First-principles data

Task: estimate the r²SCAN result for B on Ga's site next to a vacancy of Ga in wurtzite GaN [P63mc] (charge -2, C1 symmetry) (remark: the defect has a further local mode, which wasn't calculated).
Answer: average distance between the defect B atom and 2 neighboring N atoms 1.618 Å and total spin moment m_spin 1 μB